r2SCAN+rVV10 predicts that the reaction GaMe3 → GaMe2* + Me* (dissociative adsorption) on bare monoclinic ZrO2(-111) (lateral cell size 1.33 nm²) (remark: the saddle may be that of another motion) has a saddle-point distance R(Ga···O) of the bond formed in the reaction of 1.84 Å, a saddle-point distance R(C···Zr) of the bond formed in the reaction of 2.29 Å and a TS bond length of the scissile Ga-C bond of 3.15 Å.